orthorhombic LiSi<sub>2</sub>N<sub>3</sub> (space group No. 36), (110)-oriented surface, 4.6-Å-thick slab / PBE0@PBE / ionisation energy 6.45 eV